At the a fit to the RPA's screening (on r²SCAN's bands) level, hexagonal KTmO2 in P63/mmc, #194 shows a screening wave vector of 1.40 Å⁻¹.

At the DFT (r2SCAN) level, the (0001) surface of MoSi12As6 in R-3 shows a work function φ of 3.68 eV.

Experimentally, BeO (P63mc) has a longitudinal speed of sound of 11910 m/s (porosity 0.006), a transverse speed of sound of 7.41 km/s (298 K) and a Debye temperature of 1173 K. According to r²SCAN, from the elastic constants, zinc-blende beryllium oxide has a polycrystalline longitudinal sound velocity of 12.03 km s⁻¹, a vt (polycrystal) of 7.35 km s⁻¹ and a Debye temperature (TD) derived from the elastic tensor of 1254 K.

At the DFT (r2SCAN) level, monoclinic Ta5Nb4Ni28 in C2/m, #12 shows a modulus of elasticity in tension of 259 GPa.

At the hybrid DFT (HSE06) level, hexagonal HgGa2S2 in P-6m2, #187 shows a calculated minimum direct band gap of 1.65 eV.

According to phonons at Γ and the response to a field (r²SCAN), tetragonal Hf3Co2Cu2Sb4 in P-4m2, #115 (temperature: 300, bands: hse06, carriers: electrons, doping: 19) has a static relative permittivity supplied to AMSET of 24.2 and an effective polar optical phonon energy of 30 meV.

At the DFT (r2SCAN) level, monoclinic Cs6Cu2Si2Te7Se in Pm, #6 shows a calculated band gap of 1.32 eV.

At the r²SCAN+U level, LaGdCuTiO6 in P1 shows a shear modulus of 72 GPa and a modulus of elasticity in tension of 184 GPa.

At the DFT (r2SCAN) level, rhombohedral MgWC2 in R-3m, #166 shows a ρ of 8.89 g/cc, an E_hull (compound itself excluded from the hull) of 324 meV atom⁻¹, a cohesive energy of 5.99 eV/atom and a Fermi-level density of states of 0.19 per eV per atom.

According to DFT (r2SCAN), cubic Ca3BeO in Pm-3m, #221 has a volume of 21.7 Å³ per atom.

According to hybrid DFT (HSE06), trigonal PbGe2Te3 in P3m1, #156 has a calculated minimum direct band gap of 1.13 eV.

At the Boltzmann equation in r²SCAN level, rhombohedral BaMg6Si2As2 in R-3m, #166 (temperature: 300) shows a lattice thermal conductivity (κxx + κyy + κzz)/3 at room temperature (r2SCAN, BTE) of 4.66 W/(m K), a lattice thermal conductivity along the least conductive direction at room temperature (r2SCAN) of 3.04 W/(m K), a ratio of the largest to the smallest principal lattice thermal conductivity at room temperature calculated with r2SCAN of 1.8, a mean relative phonon linewidth at room temperature (r2SCAN) of 1.1 % and an off-diagonal share of the lattice thermal conductivity at room temperature from r2SCAN Boltzmann transport of 3.22 %.